bare Cu(111) vs. methylated a-SiO2 as a SiOCH model (2.8 nm⁻² Si-CH3, 1.4 nm⁻² OH), initial uptake of HfCl4 after the inhibitor butylphosphonic acid (100 Pa; a full layer wherever it stays), 10 Pa precursor partial pressure
functional: transition-state theory on r2SCAN+rVV10 (no better than guessing on published processes)
remark: this method missed its lab check on sticking probabilities; first steps on ideal surfaces, not a film's selectivity; one patch of a glass that a learned potential made; the limits are for a further step that takes 1 s or no time; the slab may have a lower form; this approach missed its lab check on selectivity; uptake on Cu(111) is rough
lower estimate of log10 of the relative uptake rate, Cu(111) vs. SiOCH, at T = 150 °C: -15.8
lower estimate of log10 of the relative uptake rate, Cu(111) vs. SiOCH, at T = 250 °C: -16.0
lower estimate of log10 of the relative uptake rate, Cu(111) vs. SiOCH, at T = 350 °C: -16.1
upper bound of log_10(r_Cu(111)/r_SiOCH), r = uptake rate, at 150 °C: -8.9
upper bound of log_10(r_Cu(111)/r_SiOCH), r = uptake rate, at 250 °C: -7.9
upper bound of log_10(r_Cu(111)/r_SiOCH), r = uptake rate, at 350 °C: -7.2